Simulation summary

the orthorhombic CCsNSe(100) surface (Pnma, orthorhombic) (8.1-Å-thick slab) was studied in SCAN+rVV10, where its ionization potential equals 5.50 eV.

Within DFT (r2SCAN), the tetragonal Pb<sub>3</sub>S<sub>4</sub>SeSn<sub>2</sub>(100) surface (I4mm, tetragonal) (8.3-Å-thick slab) (remark: doubtful: the cells may differ in a second way, such as a distortion that only some of them made, so their differences needn't come from the stated change) is found to have a calculated direct band gap of 1.235 eV.

Within DFT (PBEsol), monoclinic BiNbO<sub>4</sub> (bismuth niobate) (C2/c, monoclinic) is found to have a directionally averaged hole effective mass (harmonic mean) of 0.690 mₑ, a G<sub>VRH</sub> of 55.83 GPa, an aggregate Young's modulus Y (VRH) of 148.4 GPa, a Voigt-Reuss-Hill Poisson ratio ν<sub>VRH</sub> of 0.329 and a polycrystalline longitudinal elastic wave velocity v<sub>l</sub> of 5.307 km s⁻¹.

Within DFT (PBEsol), the hexagonal Pt<sub>2</sub>Si<sub>3</sub>(10-10) surface (P6<sub>3</sub>/mmc, hexagonal) (13.5-Å-thick slab) is found to have a work function φ of 4.97 eV.

Within DFT (r2SCAN), orthorhombic Au<sub>3</sub>PtY<sub>4</sub> (Pmm2, orthorhombic) is found to have a DOS within ~0.4 eV of E<sub>F</sub> of 0.647 states/eV per atom.

Sn<sub>Mg</sub> in hexagonal magnesium diboride (1 out of 24) was studied in DFT (r2SCAN), where its a equals 3.076 Å, its length of lattice vector c equals 3.516 Å, its avg. dopant–NN distance (12 neighbors) equals 2.532 Å and its change in average atomic volume equals 0.638 %.

Neutral V<sub>Ga</sub> (next to 4 N) in trigonal AsGa<sub>2</sub>InN<sub>2</sub> (P3m1, trigonal) (supercell of 48 atoms) was studied in DFT (r2SCAN), where its mean outward NN displacement Δr around the defect equals 0.395 Å and its maximum atomic displacement in the host lattice equals 0.755 Å.

Within DFT (PBEsol), tetragonal Cu<sub>2</sub>GeInLa (P4/nmm, tetragonal) is found to have a min. optical phonon freq. at Γ (imag. as negative) of 60.51 cm-1.

the hexagonal CSY<sub>2</sub>(11-20) surface (P6<sub>3</sub>/mmc, hexagonal) (9.2-Å-thick slab) was studied in DFT (PBEsol) (remark: doubtful), where its work function φ equals 3.22 eV.

Within PBEsol+D3(BJ), neutral V<sub>As</sub> (site 6 of 7) in monoclinic Al<sub>4</sub>As<sub>7</sub>Ga<sub>3</sub> (Cm, monoclinic) (supercell of 28 atoms) (remark: doubtful) is found to have a net spin magnetic moment per cell of 0.460 μ_B and a maximum local spin moment of 0.049 μ_B.

Bi substituting for Te in a sheet of Ag2TeI6 (1 in 4) was studied in DFT (r2SCAN), where its work function φ equals 6.13 eV.

Within DFT (PBEsol), cubic AlCuRhSc (F-43m, cubic) is found to have a bulk modulus K of 145 GPa.